compound & space group & case & functional & remark & result \\
\hline
InAlCTe(11-20) slab & R3m, #160 & 5.8 Å film & GGA-PBE & - & ionization potential 4.66 eV \\
NbMoSe4 & Cm, #8 & freestanding sheet, 1 layer & DFT-LDA & - & density of states within about 0.2 eV of the Fermi level 0.638 states/eV per atom \\
MoSi3C4 & P3m1, #156 & - & vdW-DF-C09 & - & density of states within about 0.2 eV of the Fermi level 0.170 states/eV per atom \\
GaVC2(11-20) slab & P63mc, #186 & 8.2 Å film & HSE06 hybrid DFT & - & calculated band gap 1.09 eV \\
NbSiC2 & P63mc, #186 & - & DFT-LDA & - & density of states within about 0.2 eV of the Fermi level 0.422 states/eV per atom \\
SnSi5Ge6 & P3m1 & neutral Sn-on-Ge antisite (site 6 of 6), 36-atom cell, from the pure elements & GGA-PBEsol & doubtful: it includes the strain energy of another functional's geometry & defect formation energy 0.25 eV \\
HfNb2Zr3C3N3 & P31m, #157 & - & GGA-PBE & - & volume 12.0 Å³ per atom \\
BeCd4Se2Te3 & Cm & (010) surface, 6.5 Å film & PBEsol+D3 & doubtful: it includes the strain energy of another functional's geometry & surface energy 0.54 J/m² \\
In2CS(11-20) slab & R3m, #160 & 5.8 Å film & GGA-PBE & - & mean distance to the nearest neighbour 2.264 Å; distance between the film's outermost nuclei 4.184 Å; shortest distance between two atoms 2.136 Å \\
IrCo2NiSi4 & Pm, #6 & Cu dopant on a Co site (site 1 of 2), 1 in 8 & r2SCAN meta-GGA & - & density of states within about 0.4 eV of the Fermi level 0.279 states/eV per atom \\
phenacite-type germanium nitride(0001) slab & - & 7.8 Å film & DFT-LDA & - & electron affinity 5.53 eV \\
GeSi3C3Sn & P3m1 & - & PET-OMAD-S (machine-learned potential) & - & elastic constant C44 64.60 GPa \\